Calculated properties

compound  case  theory  remark  log10 of the relative uptake rate on W(110) versus SiO2 at 150 °C  log10 of the relative uptake rate on W(110) versus SiO2 at 250 °C  log10 of the relative uptake rate on W(110) versus SiO2 at 350 °C
bare W(110) versus amorphous SiO2 with 4.1 OH per nm²  initial uptake of (cyclopentadienyl)tris(dimethylamido)hafnium after the inhibitor trimethoxy(phenyl)silane (100 Pa; a layer with a one-molecule gap in each cell wherever it stays), precursor at 10 Pa  transition-state theory on rev-vdW-DF2//r2SCAN+rVV10 (no better than guessing on published processes)  this method missed its lab check on sticking probabilities; first steps on ideal surfaces, not a film's selectivity; one patch of a glass that a learned potential made; the slab has a lower form; this approach missed its lab check on selectivity; uptake on W(110) may be too high  0.0  -0.6  -2.1